reaction ZrF* + H* → Zr* + HF* on Si-terminated ZrSi2(021) (axes c < a < b); rev-vdW-DF2 (remark: the saddle is only one stage's, and another may be higher; DFT didn't follow the whole path); Zr-F bond length in the transition state (breaking bond) 3.84 Å; F-H separation at the saddle point for the nascent bond 0.95 Å; magnitude of the TS imaginary frequency with the slab atoms held fixed 31 cm⁻¹; q_Bader(ads) at the TS 0.96 e; ΔZPE‡ (forward) 0.05 eV